DFT results

LaBe13 (Fm-3c) by r²SCAN => colour CIELAB (L*) 73, colour CIELAB (a*) 3, colour CIELAB (b*) 0.00, colour CIELAB (C*) 3
Al11NiLa (C2/m) by r²SCAN => colour CIELAB (L*) 90, colour CIELAB (a*) 1, colour CIELAB (b*) 2, colour CIELAB (C*) 2
Au3InGaSb (P21/m) by r²SCAN => colour CIELAB (L*) 90, colour CIELAB (a*) 0.00, colour CIELAB (b*) 2, colour CIELAB (C*) 2
Al6C3N2 (R-3m) by r²SCAN => colour CIELAB (L*) 53, colour CIELAB (a*) 0.00, colour CIELAB (b*) -2, colour CIELAB (C*) 2
Ni3ScGe2 (P63/mmc) by r²SCAN => colour CIELAB (L*) 75, colour CIELAB (a*) 4, colour CIELAB (b*) 2, colour CIELAB (C*) 4
SnInPt5 (P4/mmm) by r²SCAN => colour CIELAB (L*) 84, colour CIELAB (a*) -3, colour CIELAB (b*) -1, colour CIELAB (C*) 3
Ag2Mg2Y (P-3m1) by r²SCAN => colour CIELAB (L*) 79, colour CIELAB (a*) 1, colour CIELAB (b*) 4, colour CIELAB (C*) 5
Ag10CaSr (Pmmm) by r²SCAN => colour CIELAB (L*) 93, colour CIELAB (a*) 0.00, colour CIELAB (b*) 5, colour CIELAB (C*) 5